Simulation summary

compound; space group; method; valence-band hole effective mass within the ab plane [m_0]; effective hole mass along the crystallographic c axis [m_0]
hexagonal Zn2V3O8; No. 186; r²SCAN+U; 6.7; 6.6